First-principles data

formula  symmetry  system  theory  remark  result  experimental value
hexagonal Ni3AgCuIn  P-6m2  -  PBE  doubtful  mean density of states in a window of roughly ±0.2 eV centred on EF 0.645 states/eV per atom  -
Pb2TiRuO6  Pmm2  +0.8% biaxial strain in the (001) plane  PBE  doubtful: the k-mesh, or the interpolation on it, may be too coarse  mean density of states in a window of roughly ±0.2 eV centred on EF 0.367 states/eV per atom; spin polarisation of the electronic states near the Fermi level 20.61 %  -
orthorhombic HfZrTi2Si4  Pmmm  -  PBE  -  mean density of states in a window of roughly ±0.2 eV centred on EF 0.526 states/eV per atom  -
tetragonal NiFe  P4mm  started as Cmm2  PBE  -  mean density of states in a window of roughly ±0.2 eV centred on EF 0.776 states/eV per atom; spin polarisation of the electronic states near the Fermi level -45.09 %; maximum spin magnetic moment on a single atom 2.649 Bohr magnetons; total energy with respect to the P4mm structure -0.65 meV/atom  Fe0.5Ni0.5 (alloy, Fm-3m): ordered moment 2.54 μB (single crystal, for Fe, 300 K, disordered, neutron scattering)
orthorhombic NiAl2  Immm  -0.8% biaxial strain in the (001) plane  r2SCAN  -  mean density of states in a window of roughly ±0.2 eV centred on EF 0.258 states/eV per atom; Fermi-surface average of vF 7.526 10⁵ m/s; strain energy 0.823 meV/atom; ⟨σ∥⟩ (tension positive) -1.165 GPa  -
monoclinic TiNbAl6  C2/m  -2% biaxial strain in the (100) plane  WC  -  mean density of states in a window of roughly ±0.2 eV centred on EF 0.292 states/eV per atom  -
AgNi  P4/mmm  +1.2% uniaxial strain along [001]  r2SCAN  -  mean density of states in a window of roughly ±0.2 eV centred on EF 1.004 states/eV per atom; Fermi-surface average of vF 3.565 10⁵ m/s; spin polarisation of the electronic states near the Fermi level -66.63 %; maximum spin magnetic moment on a single atom 0.422 Bohr magnetons  -
InCuNiSn  F-43m  -  PBEsol  -  mean density of states in a window of roughly ±0.2 eV centred on EF 0.501 states/eV per atom; Fermi-surface average of vF 7.146 10⁵ m/s  -